Compound  Symmetry  System  Method  Result
Ba₂CaNbO₆  C2/m  uniaxially strained by -4.5% along [100]  HISS  density of states within about 0.2 eV of the Fermi level 0.488 states/eV per atom; energy relative to the unstrained cell 8.739 meV/atom; uniaxial stress, positive in tension -5.835 GPa
Bf-TiB  -  -  DFT (LDA)  density of states within about 0.2 eV of the Fermi level 0.546 states/eV per atom; mean Fermi velocity 3.598 10⁵ m/s
TaHfRu6  P4/mmm  -  PET-OMAD-S (machine-learned potential)  bulk modulus 262 GPa
Zn₇S₄TeSe₂  Cm  -  DFT (PBEsol)  hole mass (harmonic mean over directions) 0.343 m_e; shear modulus (Hill average) 31.00 GPa; Young's modulus (Hill average) 80.91 GPa; Poisson's ratio (Hill average) 0.305; longitudinal speed of sound in a polycrystal 4.760 km/s